Compound  Theory  Remark  log10 of the reverse rate coefficient in s⁻¹ per surface site at 300 °C, for unit coverages of the reacting species
surface reaction NH3_ads + Br_ads → NH2_ads + HBr_ads on Al-terminated Al3Ta(110)  harmonic transition-state theory on RPBE//rev-vdW-DF2  -  9.1
reaction Rh(C2H4)2(Cp)* + H* → Rh(C2H4)2* + CpH* on Rh(211)  harmonic transition-state theory on r2SCAN+rVV10//rev-vdW-DF2  the same calculation in rev-vdW-DF2 missed its lab check on barriers; a pose with a barely broken bond is lower; only an estimate, as no saddle converged; the slab's lower magnetic state isn't used  -5.3